First-principles data

5-atom Co cluster on the clean buckled-dimer Si(100)-p(2×2) surface, most stable configuration found, no reaction with the surface by r²SCAN+rVV10 (remark: this method missed its lab check; an atom lies within the surface; may include a change of the surface itself; rests on an intact structure that is metastable against reacting with the surface; its magnetic state differs between methods) => energy required to detach a single atom from the cluster onto the bare surface as an isolated adatom 0.41 eV
Ta_5/O-TiN(111) (full O layer on the next N sites), most stable configuration found, no reaction with the surface by RPBE (remark: the same calculation in r2SCAN+rVV10 missed its lab check; a much lower form may have been missed; a larger cell may hold a lower, longer shape; rests on an intact structure that is metastable against reacting with the surface; a cluster reacted with the surface in this method; an idealized termination; the flat form isn't level) => energy required to detach a single atom from the cluster onto the bare surface as an isolated adatom 0.90 eV
Ag_4 cluster on α-cristobalite SiO$_{2}$(101) with 4.9 single silanols per nm², most stable configuration found, no reaction with the surface by rev-vdW-DF2 (remark: the same calculation in r2SCAN+rVV10 missed its lab check; may include a change of the surface itself) => energy required to detach a single atom from the cluster onto the bare surface as an isolated adatom 1.88 eV